crystal, system, theory, remark, d(Ru–N) of the reacting pair at the TS [Å], d(Ru–C) of the reacting pair at the TS [Å]
clean Ru(0001) surface, "reaction [C5H7N2]* + Ru(tmm)(CO)3 → [C5H7N2]Ru(tmm)(CO)2* + CO (Ru(tmm)(CO)3 = tricarbonyl(trimethylenemethane)ruthenium) at a full inhibitor layer of 1,3-dimethylimidazol-2-ylidene (bound by IMe → C5H7N2* + ½ H2; 3.8 per nm²), less one molecule per cell,, simulation cell cross-section 1.57 nm²", r2SCAN+rVV10, -, 2.84, 2.33
amorphous Ta2O5 with 4.7 OH per nm², "reaction [C6H6N]* + Ru(tmm)(CO)3 → [C6H6N]Ru(tmm)(CO)2* + CO (Ru(tmm)(CO)3 = tricarbonyl(trimethylenemethane)ruthenium) at a full inhibitor layer of aniline (bound by aniline + OH* → C6H6N* + H2O; 3.9 per nm²), 1.27 nm² cell", r2SCAN+rVV10, one patch of a glass that a learned potential made; the slab has a lower form, 2.20, 3.23
"TiN (100), bare", "reaction [C2H2N3]* + Ru(tmm)(CO)3 → [C2H2N3]Ru(tmm)(CO)2* + CO (Ru(tmm)(CO)3 = tricarbonyl(trimethylenemethane)ruthenium) at a full inhibitor layer of 1,2,4-triazole (bound by triazole → C2H2N3* + ½ H2; 5.6 per nm²), simulation cell cross-section 1.78 nm²", r2SCAN+rVV10, its electronic state is in doubt, 2.20, 2.57
amorphous Si3N4 with 4.3 NH2 and 4.3 NH per nm², "reaction Ru(tmm)(CO)3 → Ru(tmm)(CO)2* + CO (Ru(tmm)(CO)3 = tricarbonyl(trimethylenemethane)ruthenium) at a full inhibitor layer of 1,2,4-triazole (bound by triazole + NH2* → C2H2N3* + NH3; 3.4 per nm²), less one molecule per cell,, 1.16 nm² cell", r2SCAN+rVV10, one patch of a glass that a learned potential made; the slab has a lower form, 3.05, 3.11